Computed values

MoSTe (R3m, #160), under biaxial strain of -2.4% in the (0001) plane by LDA => energy difference ΔE with respect to the unstrained lattice 17.36 meV/atom, avg. in-plane stress (+ = tension) -5.786 GPa
ordered Ge0.5Si0.5O2 (Cmmm, #65), sheared by +4.5% between the [001] and [010] axes by PET-OMAD-S (machine-learned potential) => energy difference ΔE with respect to the unstrained lattice 8.556 meV/atom, σ_shear 7.025 GPa
SrMgS2 (R-3m, #166), uniaxial strain ∥ [11-20]: +2% by PBE => energy difference ΔE with respect to the unstrained lattice 1.971 meV/atom, σ_uniaxial (tensile > 0) 1.436 GPa
cuprite red copper oxide, uniaxial strain ∥ [111]: +1.5% by PBE+D3 => energy difference ΔE with respect to the unstrained lattice 0.095 meV/atom, σ_uniaxial (tensile > 0) 0.071 GPa